Simulation summary

When a (10-10) slab of ordered Cs0.5K0.5NaTe (P-3m1) (4.6-Å-thick slab) is calculated with HSE06, the mean nearest-neighbor separation is 3.132 Å, the film thickness (nucleus to nucleus) is 3.605 Å and the minimum nearest-neighbour distance is 2.938 Å.
We ran r2SCAN+rVV10 on a (0001) slab of Ta2MoCo9 (P-3m1) (12.4-Å-thick slab) and found that its specific surface energy is 3.35 J/m^2.
We ran rVV10 on La2NiAgZn (P21/m) (remark: doubtful: it includes the strain energy of another functional's geometry) and found that its enthalpy of formation is -0.34 eV atom⁻¹.
When substitutional aluminum on the mercury site in Ag2HgGeS2Se2 (C2) (1 in every 4 substituted) is calculated with r²SCAN (remark: doubtful), the net spin magnetic moment per cell is 0.222 μB and the maximum site-projected spin moment is 0.021 μB.
We ran r²SCAN on VCr2Pt8 (Immm) and found that its lattice parameter a is 3.855 Å, its lattice parameter b is 7.607 Å, its unit cell dimension c is 11.55 Å, its ρ is 16.82 g/cm3, its mean nearest-neighbor separation is 2.648 Å and its minimum nearest-neighbour distance is 2.601 Å.
We ran r²SCAN on Mg8Pd2Sn3 (Cmmm) and found that its average DOS within approximately ±0.4 eV of the Fermi level is 0.297 states/eV per atom.
When a neutral niobium vacancy in ZrNbSi2As2 (P4mm) (pure-element reservoirs, 24-atom supercell) is calculated with HSE06 (remark: doubtful: it includes the strain energy of another functional's geometry), the formation enthalpy is 4.51 eV.
When the (101) surface of MgLa4Cu (P4/mmm) (10.6 Å film) is calculated with r²SCAN, the mean nearest-neighbor separation is 3.123 Å, the film thickness (nucleus to nucleus) is 9.608 Å and the minimum nearest-neighbour distance is 2.877 Å.
When substitutional indium on the tantalum site in wolframite-type ScTaO4 (P2/c) (1 in every 8 substituted) is calculated with vdW-DF-C09 (remark: doubtful: it includes the strain energy of another functional's geometry), the energy of substitution is 9.85 eV.
When BaIrSnGe (P4/nmm) is calculated with r²SCAN, the volume per atom is 27.1 Å³/atom.
When substitutional lanthanum on the strontium site in SrMgPt2Zn (I-4m2) (1 in every 5 substituted) is calculated with PBEsol, the average DOS within approximately ±0.4 eV of the Fermi level is 0.386 states/eV per atom.
When substitutional gallium on the aluminum site in Zr5AlPb2 (C2/c) (1 in every 4 substituted) is calculated with PBEsol, the energy of substitution is -0.42 eV.
We ran SCAN+rVV10 on Mg4Sc4Sn4PN11 (P1) (middle pair) (remark: doubtful: it includes the strain energy of another functional's geometry) and found that its pair interaction energy E_int (negative values indicate attraction) is -0.182 eV.
We ran OFR2 on substitutional scandium on the hafnium site (site 2 of 3) in Hf3Ta2NbC6 (P3m1) (1 in every 9 substituted) (remark: doubtful: it includes the strain energy of another functional's geometry) and found that its energy of substitution is 0.58 eV.
When the (101) surface of Ta5Rh4Pd (P4/mmm) (5.6 Å film) is calculated with r²SCAN, the specific surface energy is 2.73 J/m^2.
We ran PBEsol on BeZn3Te2S2 (Cmm2) (remark: doubtful) and found that its hole effective mass (harmonic mean over directions) is 0.310 m0.
We ran HSEsol on the (010) surface of BeCd2SeTe2 (Imm2) (4.3 Å film) and found that its E_vac − E_VBM is 5.40 eV.
We ran PBEsol+DMFT on substitutional platinum on the iridium site in TiIrCo6 (P4/mmm) (1 in every 4 substituted) and found that its largest long-lived d-shell local moment in the paramagnetic state is 0.439 μB and its max. instantaneous d moment is 1.606 μB.
When the neutral tin self-interstitial in Au3Ag7Sn (P3m1) (33-atom supercell) is calculated with r²SCAN, the largest displacement of a host atom is 2.713 Å.
We ran MACE-MPA-0 (machine-learned potential) on MgNi6As2P2 (Amm2) and found that its enthalpy of formation is -0.43 eV atom⁻¹.
We ran LDA on Heusler Co2MnGa and found that its average DOS within approximately ±0.4 eV of the Fermi level is 0.752 states/eV per atom, its spin polarization ratio near the Fermi energy is 61.91 % and its maximum site-projected spin moment is 2.554 μB. As measured, Co2MnGa (Fm-3m) has an ordered moment of 3 μB (L21, for Mn).
We ran r2SCAN+rVV10 on cubic GeTe (Fm-3m) and found that its lattice parameter a is 5.946 Å, its ρ is 6.327 g/cm3, its mean nearest-neighbor separation is 2.973 Å and its mean separation ⟨d⟩ between tellurium and its 6 closest neighbors is 2.973 Å. Experiment gives GeTe (Fm-3m) a = 6 Å (cubic rock-salt) and a density of 6.16 g/cm³ (cubic, 298 K).
When ZrTaAlC (P6_3mc) is calculated with HSE12s, the bulk modulus B is 173 GPa.
When a (010) film of Zr2PtGe (film thickness ~8 Å, plane indexed on the ordered lattice, Au replacing the outermost Pt atoms) is calculated with LDA, the vacuum work function is 3.70 eV.
We ran HSE06 on the (11-20) surface of LaScO3 (P-6m2) (17.8 Å film) and found that its specific surface energy is 1.71 J/m^2.
We ran MS0 on a (11-20) slab of Ag6Al (R-3) (11.3-Å-thick slab) (remark: doubtful: it includes the strain energy of another functional's geometry) and found that its specific surface energy is 1.07 J/m^2.
We ran HSE12 on a (001) slab of PdTeI (P4_2/mmc) (5.6-Å-thick slab) (remark: doubtful: it includes the strain energy of another functional's geometry) and found that its specific surface energy is 0.21 J/m^2.
We ran HSE06 on substitutional selenium on the oxygen site in Y2BiO2 (I4/mmm) (1 in every 10 substituted) and found that its average DOS within approximately ±0.4 eV of the Fermi level is 0.088 states/eV per atom.
We ran r²SCAN on ordered Tl2CSe0.5S2.5 (C2) (remark: doubtful) and found that its electron effective mass is 1.92 m0.
When a (110) slab of CaPtP (Pmc2_1) (11.5-Å-thick slab) is calculated with TM (remark: doubtful: it includes the strain energy of another functional's geometry), the specific surface energy is 1.49 J/m^2.
When Sc5CuSe6S2 (R3m) is calculated with PET-MAD-S 1.6 (machine-learned potential), the enthalpy of formation is -1.80 eV atom⁻¹.
When substitutional chlorine on the selenium site in Al2TeSe4 (I4/m) (1 in every 16 substituted) is calculated with PET-OMat-S+D3(BJ) (machine-learned potential), the energy of substitution is -0.44 eV.